DFT results

1. rhombohedral Ni12Si6Sr in #166: PBE D_calc 6.38 g/cm3, energy above the convex hull of competing phases 65 meV/atom, E_coh 5.00 eV atom⁻¹, N(EF) 0.57 per eV per atom